amorphous InGaZnO<sub>4</sub>, O atom (bonded to 2 In, 1 Ga and 1 Zn; 3.46 Å from the defect) at an O vacancy holding one H (charge -1; as H on metal; the missing O was bonded to 2 In, 1 Ga and 1 Zn; nearest metals In at 1.6 Å, In at 2.0 Å, Zn at 2.2 Å, Ga at 3.3 Å and Ga at 3.4 Å) by LAK on r²SCAN geometries (remark: such values missed their lab check; a learned potential made the glass; metals trap two of the electrons, and in HSE06 such forms are almost never as stable as charge +1) -> quadrupole coupling C_Q of ¹⁷O -2.21 MHz